- free-standing ZrO₂ slab (parent phase: monoclinic P21/c, orientation: (1̄01), cation layers: 5), bare: HSE06 on r2SCAN+rVV10 geometries (remark: not checked against measurements) surface energy (mean of both faces) 1.4 J/m2, energy with respect to the bulk monoclinic (P21/c) phase 597.3 meV per cation, absolute difference in E_vac between the top and bottom surfaces 0.00 eV